Computed values

crystal	space group	system	functional	remark	result
zinc-blende SiC	-	Ca(Si) center, charge state +1, 3 unpaired electrons, free-carrier scattering neglected, defect concentration 1 × 10²⁰ cm⁻³	HSE06 (partly with r²SCAN force constants) + T-matrix and Boltzmann transport	the same calculation in r2SCAN missed its lab check on dopants that give free carriers; the defect's scattering is probably a little low; leaves out scattering by the defect's spin or reorientation; from a small supercell, whose images affect the defect strongly	average phonon-defect scattering rate at 2 THz due to force-constant changes only 18 ns⁻¹; average phonon-defect scattering rate at 3 THz due to force-constant changes only 63 ns⁻¹; average phonon-defect scattering rate at 4 THz due to force-constant changes only 47 ns⁻¹; average phonon-defect scattering rate at 6 THz due to force-constant changes only 76 ns⁻¹; average phonon-defect scattering rate at 8 THz due to force-constant changes only 93 ns⁻¹; average phonon-defect scattering rate at 12 THz due to force-constant changes only 130 ns⁻¹
zinc-blende InAs	F-43m	interstitial Si, charge +2, no free-carrier scattering, 1e20 defects/cm³	HSE06 (partly with r²SCAN force constants) + T-matrix and Boltzmann transport	the same calculation in r2SCAN missed its lab check on dopants that give free carriers; the defect's scattering is probably a little low	average phonon-defect scattering rate at 0.5 THz due to force-constant changes only 0.016 ns⁻¹; average phonon-defect scattering rate at 1 THz due to force-constant changes only 1.2 ns⁻¹; average phonon-defect scattering rate at 1.5 THz due to force-constant changes only 38 ns⁻¹; average phonon-defect scattering rate at 2 THz due to force-constant changes only 89 ns⁻¹
AlSb	F-43m	Ge on Sb's site, charge -1, no free-carrier scattering, 1e20 defects/cm³	PBEsol (partly with r²SCAN force constants) + T-matrix and Boltzmann transport	the same calculation in r2SCAN missed its lab check on dopants that give free carriers; the defect's scattering is probably a little low	average phonon-defect scattering rate at 0.5 THz due to force-constant changes only 0.0020 ns⁻¹; average phonon-defect scattering rate at 1 THz due to force-constant changes only 0.047 ns⁻¹; average phonon-defect scattering rate at 1.5 THz due to force-constant changes only 1.5 ns⁻¹; average phonon-defect scattering rate at 2 THz due to force-constant changes only 5.5 ns⁻¹; average phonon-defect scattering rate at 3 THz due to force-constant changes only 2.1 ns⁻¹
zinc-blende InP	#216	Na(In) center, 1×10²⁰ cm⁻³ of defects in the -2 charge state, neglecting phonon-carrier scattering	r²SCAN + T-matrix and Boltzmann transport	this method missed its lab check on dopants that give free carriers; the defect's scattering is probably a little low	average phonon-defect scattering rate at 0.5 THz due to force-constant changes only 0.18 ns⁻¹; average phonon-defect scattering rate at 1 THz due to force-constant changes only 7.7 ns⁻¹; average phonon-defect scattering rate at 1.5 THz due to force-constant changes only 110 ns⁻¹; average phonon-defect scattering rate at 2 THz due to force-constant changes only 64 ns⁻¹; average phonon-defect scattering rate at 3 THz due to force-constant changes only 44 ns⁻¹
cubic BN	#216	Cr(B) center, charge state +1, 2 unpaired electrons, free-carrier scattering neglected, defect concentration 1 × 10²⁰ cm⁻³	PBEsol (partly with r²SCAN force constants) + T-matrix and Boltzmann transport	the same calculation in r2SCAN missed its lab check on dopants that give free carriers; the defect's scattering is probably a little low; leaves out scattering by the defect's spin or reorientation; from a small supercell, whose images affect the defect strongly	average phonon-defect scattering rate at 3 THz due to force-constant changes only 0.24 ns⁻¹; average phonon-defect scattering rate at 4 THz due to force-constant changes only 0.82 ns⁻¹; average phonon-defect scattering rate at 6 THz due to force-constant changes only 5.6 ns⁻¹; average phonon-defect scattering rate at 8 THz due to force-constant changes only 31 ns⁻¹; average phonon-defect scattering rate at 12 THz due to force-constant changes only 220 ns⁻¹; average phonon-defect scattering rate at 16 THz due to force-constant changes only 110 ns⁻¹
cubic C	#227	Fe(i) center, q = -1, S = 1/2, n_def = 1 × 10²⁰ cm⁻³, no scattering by free electrons or holes	PBEsol (partly with r²SCAN force constants) + T-matrix and Boltzmann transport	the same calculation in r2SCAN missed its lab check on dopants that give free carriers; leaves out scattering by the defect's spin or reorientation; rough, as its spin state depends on the k-points; sensitive to a small gap between the defect's levels	average phonon-defect scattering rate at 4 THz due to force-constant changes only 12 ns⁻¹; average phonon-defect scattering rate at 6 THz due to force-constant changes only 250 ns⁻¹; average phonon-defect scattering rate at 8 THz due to force-constant changes only 260 ns⁻¹; average phonon-defect scattering rate at 12 THz due to force-constant changes only 190 ns⁻¹; average phonon-defect scattering rate at 16 THz due to force-constant changes only 260 ns⁻¹; average phonon-defect scattering rate at 24 THz due to force-constant changes only 200 ns⁻¹
wurtzite BeO	P63mc	Cr on Be's site, charge -1, 5 unpaired electrons, no free-carrier scattering, 1e20 defects/cm³	r²SCAN + T-matrix and Boltzmann transport	this method missed its lab check on dopants that give free carriers; the defect's scattering is probably a little low; leaves out scattering by the defect's spin or reorientation	average phonon-defect scattering rate at 3 THz due to force-constant changes only 1.1 ns⁻¹; average phonon-defect scattering rate at 4 THz due to force-constant changes only 4.5 ns⁻¹; average phonon-defect scattering rate at 6 THz due to force-constant changes only 110 ns⁻¹; average phonon-defect scattering rate at 8 THz due to force-constant changes only 160 ns⁻¹; average phonon-defect scattering rate at 12 THz due to force-constant changes only 120 ns⁻¹; average phonon-defect scattering rate at 16 THz due to force-constant changes only 140 ns⁻¹
zinc-blende GaAs	-	C(Ga) center, 1×10²⁰ cm⁻³ of defects in the +1 charge state, neglecting phonon-carrier scattering	PBEsol (partly with r²SCAN force constants) + T-matrix and Boltzmann transport	the same calculation in r2SCAN missed its lab check on dopants that give free carriers; the defect's scattering is probably a little low	average phonon-defect scattering rate at 0.5 THz due to force-constant changes only 0.0081 ns⁻¹; average phonon-defect scattering rate at 1 THz due to force-constant changes only 0.24 ns⁻¹; average phonon-defect scattering rate at 1.5 THz due to force-constant changes only 3.9 ns⁻¹; average phonon-defect scattering rate at 2 THz due to force-constant changes only 26 ns⁻¹; average phonon-defect scattering rate at 3 THz due to force-constant changes only 65 ns⁻¹; average phonon-defect scattering rate at 4 THz due to force-constant changes only 9.6 ns⁻¹
beta-Si3N4	#176	H(N) center, +2 charged defects on the threefold-axis N site (2c), 1×10^20 per cm³, phonon scattering by free carriers not included	HSE06 (partly with r²SCAN force constants) + T-matrix and Boltzmann transport	the same calculation in r2SCAN missed its lab check on dopants that give free carriers; the defect's scattering is probably a little low; this method makes the pure crystal's conductivity far too high; rough, as a distortion around the defect is nearly unstable	average phonon-defect scattering rate at 2 THz due to force-constant changes only 0.86 ns⁻¹; average phonon-defect scattering rate at 3 THz due to force-constant changes only 35 ns⁻¹; average phonon-defect scattering rate at 4 THz due to force-constant changes only 86 ns⁻¹; average phonon-defect scattering rate at 6 THz due to force-constant changes only 110 ns⁻¹; average phonon-defect scattering rate at 8 THz due to force-constant changes only 110 ns⁻¹; average phonon-defect scattering rate at 12 THz due to force-constant changes only 110 ns⁻¹
Ge-I	-	B(Ge) center, 1×10²⁰ cm⁻³ of defects in the -1 charge state, neglecting phonon-carrier scattering	r²SCAN + T-matrix and Boltzmann transport	this method missed its lab check on dopants that give free carriers	average phonon-defect scattering rate at 0.5 THz due to force-constant changes only 0.0021 ns⁻¹; average phonon-defect scattering rate at 1 THz due to force-constant changes only 0.043 ns⁻¹; average phonon-defect scattering rate at 1.5 THz due to force-constant changes only 0.41 ns⁻¹; average phonon-defect scattering rate at 2 THz due to force-constant changes only 5.8 ns⁻¹; average phonon-defect scattering rate at 3 THz due to force-constant changes only 39 ns⁻¹; average phonon-defect scattering rate at 4 THz due to force-constant changes only 35 ns⁻¹
cubic BAs	#216	Mo(B) center, charge state +1, 2 unpaired electrons, free-carrier scattering neglected, defect concentration 1 × 10²⁰ cm⁻³	r²SCAN + T-matrix and Boltzmann transport	this method missed its lab check on dopants that give free carriers; leaves out scattering by the defect's spin or reorientation	average phonon-defect scattering rate at 1.5 THz due to force-constant changes only 0.79 ns⁻¹; average phonon-defect scattering rate at 2 THz due to force-constant changes only 3.0 ns⁻¹; average phonon-defect scattering rate at 3 THz due to force-constant changes only 48 ns⁻¹; average phonon-defect scattering rate at 4 THz due to force-constant changes only 140 ns⁻¹; average phonon-defect scattering rate at 6 THz due to force-constant changes only 79 ns⁻¹; average phonon-defect scattering rate at 8 THz due to force-constant changes only 46 ns⁻¹
α-Al2O3	R-3c	Ge on Al's site, charge +1, no free-carrier scattering, 1e20 defects/cm³	PBEsol (partly with r²SCAN force constants) + T-matrix and Boltzmann transport	the same calculation in r2SCAN missed its lab check on dopants that give free carriers; the defect's scattering is probably a little low	average phonon-defect scattering rate at 2 THz due to force-constant changes only 0.015 ns⁻¹; average phonon-defect scattering rate at 3 THz due to force-constant changes only 0.096 ns⁻¹; average phonon-defect scattering rate at 4 THz due to force-constant changes only 0.40 ns⁻¹; average phonon-defect scattering rate at 6 THz due to force-constant changes only 3.6 ns⁻¹; average phonon-defect scattering rate at 8 THz due to force-constant changes only 14 ns⁻¹; average phonon-defect scattering rate at 12 THz due to force-constant changes only 47 ns⁻¹
rock-salt MgO	-	H(i) center, 1×10²⁰ cm⁻³ of defects in the +1 charge state, neglecting phonon-carrier scattering	HSE06 (partly with r²SCAN force constants) + T-matrix and Boltzmann transport	the same calculation in r2SCAN missed its lab check on dopants that give free carriers; the defect's scattering is probably a little low	average phonon-defect scattering rate at 2 THz due to force-constant changes only 1.5 ns⁻¹; average phonon-defect scattering rate at 3 THz due to force-constant changes only 8.9 ns⁻¹; average phonon-defect scattering rate at 4 THz due to force-constant changes only 33 ns⁻¹; average phonon-defect scattering rate at 6 THz due to force-constant changes only 110 ns⁻¹; average phonon-defect scattering rate at 8 THz due to force-constant changes only 91 ns⁻¹; average phonon-defect scattering rate at 12 THz due to force-constant changes only 120 ns⁻¹
zinc-blende GaSb	F-43m	B on Ga's site, neutral, 1e20 defects/cm³	r²SCAN + T-matrix and Boltzmann transport	this method missed its lab check	average phonon-defect scattering rate at 0.5 THz due to force-constant changes only 0.023 ns⁻¹; average phonon-defect scattering rate at 1 THz due to force-constant changes only 0.58 ns⁻¹; average phonon-defect scattering rate at 1.5 THz due to force-constant changes only 12 ns⁻¹; average phonon-defect scattering rate at 2 THz due to force-constant changes only 53 ns⁻¹; average phonon-defect scattering rate at 3 THz due to force-constant changes only 5.8 ns⁻¹
monoclinic HfO2	-	La(Hf) center, 1×10²⁰ cm⁻³ of defects in the -1 charge state, neglecting phonon-carrier scattering	HSE06 (partly with r²SCAN force constants) + T-matrix and Boltzmann transport	the same calculation in r2SCAN missed its lab check on dopants that give free carriers; the defect's scattering is probably a little low; the host's anharmonic force constants fit less well than usual	average phonon-defect scattering rate at 1.5 THz due to force-constant changes only 4.7 ns⁻¹; average phonon-defect scattering rate at 2 THz due to force-constant changes only 20 ns⁻¹; average phonon-defect scattering rate at 3 THz due to force-constant changes only 65 ns⁻¹; average phonon-defect scattering rate at 4 THz due to force-constant changes only 65 ns⁻¹; average phonon-defect scattering rate at 6 THz due to force-constant changes only 71 ns⁻¹; average phonon-defect scattering rate at 8 THz due to force-constant changes only 100 ns⁻¹
zinc-blende Ge0.5Si0.5	-	N(i) center, ordered approximant, net defect charge -1 e, 1×10²⁶ defects/m³, e-ph scattering omitted	PBEsol (partly with r²SCAN force constants) + T-matrix and Boltzmann transport	the same calculation in r2SCAN missed its lab check on dopants that give free carriers; from a small supercell, whose images affect the defect strongly; the real, disordered material conducts heat much less well	average phonon-defect scattering rate at 0.5 THz due to force-constant changes only 0.049 ns⁻¹; average phonon-defect scattering rate at 1 THz due to force-constant changes only 1.0 ns⁻¹; average phonon-defect scattering rate at 1.5 THz due to force-constant changes only 13 ns⁻¹; average phonon-defect scattering rate at 2 THz due to force-constant changes only 110 ns⁻¹; average phonon-defect scattering rate at 3 THz due to force-constant changes only 71 ns⁻¹; average phonon-defect scattering rate at 4 THz due to force-constant changes only 60 ns⁻¹
bixbyite In2O3	Ia-3	W on In's site, C2-symmetric In site, charge +3, no free-carrier scattering, 1e20 defects/cm³	r²SCAN + T-matrix and Boltzmann transport	this method missed its lab check on dopants that give free carriers; the defect's scattering is probably a little low	average phonon-defect scattering rate at 0.5 THz due to force-constant changes only 0.069 ns⁻¹; average phonon-defect scattering rate at 1 THz due to force-constant changes only 1.0 ns⁻¹; average phonon-defect scattering rate at 1.5 THz due to force-constant changes only 5.0 ns⁻¹; average phonon-defect scattering rate at 2 THz due to force-constant changes only 18 ns⁻¹; average phonon-defect scattering rate at 3 THz due to force-constant changes only 110 ns⁻¹; average phonon-defect scattering rate at 4 THz due to force-constant changes only 110 ns⁻¹
zinc-blende ZnSe	#216	Mg(Zn) center, charge q = 0, n_def = 1×10²⁰ cm⁻³	PBEsol (partly with r²SCAN force constants) + T-matrix and Boltzmann transport	the same calculation in r2SCAN missed its lab check	average phonon-defect scattering rate at 0.5 THz due to force-constant changes only 0.014 ns⁻¹; average phonon-defect scattering rate at 1 THz due to force-constant changes only 0.40 ns⁻¹; average phonon-defect scattering rate at 1.5 THz due to force-constant changes only 8.8 ns⁻¹; average phonon-defect scattering rate at 2 THz due to force-constant changes only 18 ns⁻¹; average phonon-defect scattering rate at 3 THz due to force-constant changes only 3.7 ns⁻¹
diamond cubic Si	#227	C(i) center, charge q = 0, n_def = 1×10²⁰ cm⁻³	r²SCAN + T-matrix and Boltzmann transport	this method missed its lab check; rough, as its electronic state depends on the k-points; rough, as an atom is too loosely held to be harmonic	average phonon-defect scattering rate at 1 THz due to force-constant changes only 0.55 ns⁻¹; average phonon-defect scattering rate at 1.5 THz due to force-constant changes only 3.7 ns⁻¹; average phonon-defect scattering rate at 2 THz due to force-constant changes only 20 ns⁻¹; average phonon-defect scattering rate at 3 THz due to force-constant changes only 240 ns⁻¹; average phonon-defect scattering rate at 4 THz due to force-constant changes only 130 ns⁻¹; average phonon-defect scattering rate at 6 THz due to force-constant changes only 86 ns⁻¹
argutite (GeO2)	-	As(Ge) center, 1×10²⁰ cm⁻³ of defects in the +1 charge state, neglecting phonon-carrier scattering	PBEsol (partly with r²SCAN force constants) + T-matrix and Boltzmann transport	the same calculation in r2SCAN missed its lab check on dopants that give free carriers; the defect's scattering is probably a little low; the change in the bonds probably reaches beyond the atoms calculated	average phonon-defect scattering rate at 1.5 THz due to force-constant changes only 0.044 ns⁻¹; average phonon-defect scattering rate at 2 THz due to force-constant changes only 0.15 ns⁻¹; average phonon-defect scattering rate at 3 THz due to force-constant changes only 0.96 ns⁻¹; average phonon-defect scattering rate at 4 THz due to force-constant changes only 4.7 ns⁻¹; average phonon-defect scattering rate at 6 THz due to force-constant changes only 20 ns⁻¹; average phonon-defect scattering rate at 8 THz due to force-constant changes only 18 ns⁻¹
β-Ga2O3	-	As(O) center, threefold-coordinated O site with two tetrahedral Ga neighbors, -1 charge state, As displaced off-site, free-carrier scattering neglected, defect concentration 1×10²⁰ cm⁻³	PBEsol (partly with r²SCAN force constants) + T-matrix and Boltzmann transport	the same calculation in r2SCAN missed its lab check on dopants that give free carriers; the defect's scattering is probably a little low	average phonon-defect scattering rate at 1.5 THz due to force-constant changes only 6.9 ns⁻¹; average phonon-defect scattering rate at 2 THz due to force-constant changes only 43 ns⁻¹; average phonon-defect scattering rate at 3 THz due to force-constant changes only 110 ns⁻¹; average phonon-defect scattering rate at 4 THz due to force-constant changes only 110 ns⁻¹; average phonon-defect scattering rate at 6 THz due to force-constant changes only 110 ns⁻¹
ZnInGaO4	R3m	Hf on In's site, ordered model, charge +1, no free-carrier scattering, 1e20 defects/cm³	HSE06 (partly with r²SCAN force constants) + T-matrix and Boltzmann transport	the same calculation in r2SCAN missed its lab check on dopants that give free carriers; the defect's scattering is probably a little low; the real, disordered material conducts heat much less well	average phonon-defect scattering rate at 0.5 THz due to force-constant changes only 0.0030 ns⁻¹; average phonon-defect scattering rate at 1 THz due to force-constant changes only 0.045 ns⁻¹; average phonon-defect scattering rate at 1.5 THz due to force-constant changes only 0.36 ns⁻¹; average phonon-defect scattering rate at 2 THz due to force-constant changes only 3.5 ns⁻¹; average phonon-defect scattering rate at 3 THz due to force-constant changes only 39 ns⁻¹; average phonon-defect scattering rate at 4 THz due to force-constant changes only 34 ns⁻¹
zinc-blende AlAs	#216	Fe(i) center, neutral defect with 2 unpaired electrons, concentration 1 × 10²⁰ cm⁻³	r²SCAN + T-matrix and Boltzmann transport	this method missed its lab check; leaves out scattering by the defect's spin or reorientation	average phonon-defect scattering rate at 0.5 THz due to force-constant changes only 0.0040 ns⁻¹; average phonon-defect scattering rate at 1 THz due to force-constant changes only 0.066 ns⁻¹; average phonon-defect scattering rate at 1.5 THz due to force-constant changes only 0.39 ns⁻¹; average phonon-defect scattering rate at 2 THz due to force-constant changes only 1.9 ns⁻¹; average phonon-defect scattering rate at 3 THz due to force-constant changes only 22 ns⁻¹; average phonon-defect scattering rate at 4 THz due to force-constant changes only 23 ns⁻¹